LAK on r2SCAN geometries run on In-Zn-O in the amorphous phase (In:Zn at. ratio 5:1), In atom (bonded to 5 O; 3.10 Å from the defect) at interstitial H (charge +1; as a hydroxyl; nearest metals In at 2.6 Å, In at 2.7 Å, In at 2.7 Å, In at 2.8 Å and In at 2.8 Å) (remark: such values missed their lab check, which had only other elements; a learned potential made the glass) finished: quadrupole coupling constant C_Q of ¹¹⁵In = 214 MHz
r2SCAN meta-GGA run on In-Ga-O in the amorphous phase (In:Ga at. ratio 1:2), In atom (bonded to 6 O; 2.55 Å from the defect) at interstitial H (charge +1; as a hydroxyl; nearest metals Ga at 2.4 Å, Ga at 2.5 Å, In at 2.5 Å, Ga at 2.6 Å and In at 2.8 Å) (remark: such values missed their lab check, which had only other elements; a learned potential made the glass) finished: quadrupole coupling constant C_Q of ¹¹⁵In = -219 MHz, asymmetry parameter η of the electric field gradient tensor = 0.63
r2SCAN meta-GGA run on amorphous In-Ga-Zn oxide (In:Ga:Zn = 2:1:1), In atom (bonded to 6 O; 3.78 Å from the defect) at an O vacancy with one H 2.6 Å away (charge -1; as H on metal; the missing O was bonded to 3 In; the metals nearest to the vacant site are In at 1.7 Å, In at 1.8 Å, In at 2.3 Å, In at 3.1 Å and Ga at 3.4 Å) (remark: such values missed their lab check, which had only other elements; a learned potential made the glass; it may ionize in a larger cell; metals trap two of the electrons, and in HSE06 such forms are almost never as stable as charge +1) finished: quadrupole coupling constant C_Q of ¹¹⁵In = 109 MHz, asymmetry parameter η of the electric field gradient tensor = 0.83
HSE06 on r2SCAN geometries run on In-Zn-O in the amorphous phase (In:Zn at. ratio 1:1), In atom (bonded to 5 O at 2.06 to 2.24 Å), defect-free, melt-quenched sample 7 (remark: such values missed their lab check, which had only other elements; a learned potential made the glass) finished: quadrupole coupling constant C_Q of ¹¹⁵In = 247 MHz
r2SCAN meta-GGA run on In-Ga-O in the amorphous phase (In:Ga at. ratio 3:1), In atom (bonded to 5 O at 2.02 to 2.32 Å), defect-free, melt-quenched sample 6 (remark: such values missed their lab check, which had only other elements; a learned potential made the glass) finished: quadrupole coupling constant C_Q of ¹¹⁵In = 272 MHz, asymmetry parameter η of the electric field gradient tensor = 0.85
LAK on r2SCAN geometries run on amorphous InGaZnO_x (In/Ga/Zn molar ratio 4/1/1), In atom (bonded to 6 O; 2.79 Å from the defect) at interstitial H (charge +1; as a hydroxyl; nearest metals Ga at 2.6 Å, In at 2.6 Å, In at 2.8 Å, In at 3.0 Å and In at 3.3 Å) (remark: such values missed their lab check, which had only other elements; a learned potential made the glass; the structure isn't a minimum in HSE06; includes a lasting rearrangement of the glass) finished: quadrupole coupling constant C_Q of ¹¹⁵In = -162 MHz
HSE06 on r2SCAN geometries run on amorphous InGaZnO_x (In/Ga/Zn molar ratio 2/1/2), In atom (bonded to 4 O; 3.42 Å from the defect) at interstitial H (charge -1; as H on metal; nearest metals Zn at 1.7 Å, Zn at 1.8 Å, In at 3.0 Å, Ga at 3.0 Å and In at 3.2 Å) (remark: such values missed their lab check, which had only other elements; a learned potential made the glass; usually not the lowest form at this charge) finished: quadrupole coupling constant C_Q of ¹¹⁵In = -317 MHz
HSE06 on r2SCAN geometries run on amorphous InGaZnO_x (In/Ga/Zn molar ratio 3/2/1), In atom (bonded to 6 O at 2.08 to 2.47 Å), defect-free, melt-quenched sample 7 (remark: such values missed their lab check, which had only other elements; a learned potential made the glass) finished: quadrupole coupling constant C_Q of ¹¹⁵In = 241 MHz
LAK on r2SCAN geometries run on amorphous InGaZnO_x (In/Ga/Zn molar ratio 10/1/1), In atom (bonded to 4 O; to 5 O without the defect; 2.14 Å from the defect) at an O vacancy with one H 2.7 Å away (charge -1; as H on metal; the missing O was bonded to 3 In; the metals nearest to the vacant site are Ga at 1.6 Å, In at 2.1 Å, In at 2.1 Å, In at 2.2 Å and In at 3.9 Å) (remark: such values missed their lab check, which had only other elements; a learned potential made the glass; it may ionize in a larger cell; metals trap two of the electrons, and in HSE06 such forms are almost never as stable as charge +1) finished: quadrupole coupling constant C_Q of ¹¹⁵In = 208 MHz
LAK on r2SCAN geometries run on In-Zn-O in the amorphous phase (In:Zn at. ratio 2:1), In atom (bonded to 5 O; 3.93 Å from the defect) at interstitial H (charge -1; as a hydroxyl; nearest metals In at 2.4 Å, In at 2.6 Å, Zn at 2.7 Å, Zn at 2.7 Å and In at 2.8 Å) (remark: such values missed their lab check, which had only other elements; a learned potential made the glass; it may ionize in a larger cell; metals trap two of the electrons, and in HSE06 such forms are almost never as stable as charge +1) finished: quadrupole coupling constant C_Q of ¹¹⁵In = 185 MHz
HSE06 on r2SCAN geometries run on In-Ga-O in the amorphous phase (In:Ga at. ratio 2:1), In atom (bonded to 6 O at 2.09 to 2.28 Å), defect-free, melt-quenched sample 3 (remark: such values missed their lab check, which had only other elements; a learned potential made the glass) finished: quadrupole coupling constant C_Q of ¹¹⁵In = 136 MHz
r2SCAN meta-GGA run on amorphous InGaZnO_x (In/Ga/Zn molar ratio 2/1/3), In atom (bonded to 5 O; 2.81 Å from the defect) at interstitial H (charge +1; as a hydroxyl; nearest metals Zn at 2.6 Å, Ga at 2.8 Å, In at 2.8 Å, In at 2.8 Å and Ga at 2.9 Å) (remark: such values missed their lab check, which had only other elements; a learned potential made the glass; includes a lasting rearrangement of the glass) finished: quadrupole coupling constant C_Q of ¹¹⁵In = 202 MHz, asymmetry parameter η of the electric field gradient tensor = 0.76